Computed values

| Compound | Space group | Method | E_form [eV per atom] |
|---|---|---|---|
| nickel boride (NiB4) | Pnnm, no. 58 | r2SCAN meta-GGA | 0.07 |